Computed values

Pd8As2Te (C2/m) by r²SCAN => net magnetic moment 0.00 μB per atom
NaY4Se5 (Immm) by r²SCAN => net magnetic moment 0.00 μB per atom
TcMoHf (Cmcm) by r²SCAN => net magnetic moment 0.00 μB per atom
In15MoAs16 (Fmm2) by r2SCAN+rVV10 (remark: the magnetic order is undecided) => net magnetic moment 0.09 μB per atom
Te4O9 (R-3) by HSE06+D3 => net magnetic moment 0.00 μB per atom
InCd7Na12 (Cm) by r2SCAN+rVV10 => net magnetic moment 0.00 μB per atom
Zn2Tm (Imma) by r²SCAN (remark: 4f moments left out) => net magnetic moment 0.00 μB per atom
Al32Ge16Te15S (P-4) by HSEsol => net magnetic moment 0.00 μB per atom
RuCo8Ge8Te7 (P1) by r2SCANh => net magnetic moment 0.00 μB per atom
Cu2Ni7 (P-31m) by r²SCAN => net magnetic moment 0.50 μB per atom
L12 Pb3La by r²SCAN => net magnetic moment 0.00 μB per atom
Tl2S (P-3m1) by r2SCAN+rVV10 => net magnetic moment 0.00 μB per atom